Stillinger-Weber (force field) predicts that CdZn4S4Se (I-4m2) has an arithmetic mean of the Voigt and Reuss shear moduli of 31.47 GPa, a polycrystalline Young's modulus (Hill) of 83.22 GPa, a single-crystal elastic constant C11 of 126.6 GPa, a single-crystal elastic constant C12 of 47.96 GPa, a single-crystal elastic constant C13 of 60.00 GPa and a single-crystal elastic constant C33 of 113.1 GPa.
PET-OMAD-S (machine-learned potential) gives Rh2Ag2Cu10TaAl (Fmm2) an arithmetic mean of the Voigt and Reuss shear moduli of 40.25 GPa, a polycrystalline Young's modulus (Hill) of 111.5 GPa, a highest zone-center phonon frequency of the computed cell of 275.3 cm-1, a Voigt-Reuss-Hill Poisson ratio ν_VRH of 0.386, a longitudinal sound velocity v_l (polycrystalline) of 4.604 km/s and a transverse wave speed c_T in a polycrystalline solid of 1.987 km/s.
SevenNet-0 (machine-learned potential) gives the manganese aluminum tin carbide Mn4AlSnC2 (P-6m2) (remark: not the ground state) an arithmetic mean of the Voigt and Reuss shear moduli of 34.88 GPa, a polycrystalline Young's modulus (Hill) of 98.49 GPa, a single-crystal elastic constant C11 of 293.5 GPa, a single-crystal elastic constant C12 of 233.3 GPa, a single-crystal elastic constant C13 of 137.4 GPa and a single-crystal elastic constant C33 of 187.0 GPa.
PET-MAD-S 1.6 (machine-learned potential) gives Sn4PbGe3Se2Te6 (Pm) an arithmetic mean of the Voigt and Reuss shear moduli of 17.83 GPa, a polycrystalline Young's modulus (Hill) of 44.32 GPa, a highest zone-center phonon frequency of the computed cell of 168.4 cm-1, a Sn2Ge2SeTe3–Sn2Pb2SeTe3 mixing energy (R3m endmembers as reference) of 3.435 meV per atom, a Voigt-Reuss-Hill Poisson ratio ν_VRH of 0.243 and a longitudinal sound velocity v_l (polycrystalline) of 2.905 km/s.
MACE-MPA-0 (machine-learned potential) gives ordered BaAl0.75In0.25SnH (P3m1) an arithmetic mean of the Voigt and Reuss shear moduli of 26.05 GPa, a polycrystalline Young's modulus (Hill) of 63.83 GPa, a single-crystal elastic constant C11 of 88.53 GPa, a single-crystal elastic constant C12 of 28.25 GPa, a single-crystal elastic constant C13 of 22.26 GPa and a single-crystal elastic constant C33 of 45.86 GPa.
PET-MAD-S 1.6 (machine-learned potential) gives In2Ga3AlP4Sb2 (Cm) an arithmetic mean of the Voigt and Reuss shear moduli of 34.47 GPa, a polycrystalline Young's modulus (Hill) of 87.14 GPa, a highest zone-center phonon frequency of the computed cell of 420.8 cm-1, an In5AlP4Sb2–Ga5AlP4Sb2 mixing energy (Cm endmembers as reference) of 12.22 meV per atom, a Voigt-Reuss-Hill Poisson ratio ν_VRH of 0.264 and an empirical Vickers hardness estimate of 5.205 GPa.
PET-OMAD-S+D3(BJ) (machine-learned potential) predicts that SiGe4C3 (I-42m) has an arithmetic mean of the Voigt and Reuss shear moduli of 105.4 GPa, a polycrystalline Young's modulus (Hill) of 254.5 GPa, a single-crystal elastic constant C11 of 246.7 GPa, a single-crystal elastic constant C12 of 90.09 GPa, a single-crystal elastic constant C13 of 96.20 GPa and a single-crystal elastic constant C33 of 247.6 GPa.
PET-MAD-S 1.6 (machine-learned potential) gives ordered HgSe0.4Te0.6 (I-4m2) an arithmetic mean of the Voigt and Reuss shear moduli of 10.99 GPa, a polycrystalline Young's modulus (Hill) of 30.27 GPa, a single-crystal elastic constant C11 of 61.22 GPa, a single-crystal elastic constant C12 of 24.01 GPa, a single-crystal elastic constant C13 of 37.51 GPa and a single-crystal elastic constant C33 of 47.91 GPa.
PET-OMAD-S (machine-learned potential) predicts that Pd5AuIn6 intermetallic (P2/m) (remark: doubtful) has an arithmetic mean of the Voigt and Reuss shear moduli of 26.73 GPa, a polycrystalline Young's modulus (Hill) of 74.65 GPa, a Voigt-Reuss-Hill Poisson ratio ν_VRH of 0.396, a longitudinal sound velocity v_l (polycrystalline) of 3.726 km/s, a transverse wave speed c_T in a polycrystalline solid of 1.544 km/s and a Debye temperature derived from elastic moduli of 200.3 K.
GAM gives ordered AlAs0.5Sb0.5 (I-42d) an arithmetic mean of the Voigt and Reuss shear moduli of 34.93 GPa, a polycrystalline Young's modulus (Hill) of 85.58 GPa, a single-crystal elastic constant C11 of 85.73 GPa and a single-crystal elastic constant C12 of 35.00 GPa.
SevenNet-l3i5+D3(BJ) (machine-learned potential) predicts that the indium selenide In2Se5 (C2/m) has an arithmetic mean of the Voigt and Reuss shear moduli of 9.14 GPa, a polycrystalline Young's modulus (Hill) of 23.83 GPa and a Voigt-Reuss-Hill Poisson ratio ν_VRH of 0.304.
SevenNet-0 (machine-learned potential) gives the potassium manganese vanadium fluoride KMnVF6 (P312) an arithmetic mean of the Voigt and Reuss shear moduli of 11.51 GPa, a polycrystalline Young's modulus (Hill) of 30.54 GPa, a single-crystal elastic constant C11 of 60.18 GPa, a single-crystal elastic constant C12 of 34.71 GPa, a single-crystal elastic constant C13 of 18.04 GPa and a single-crystal elastic constant C33 of 29.50 GPa.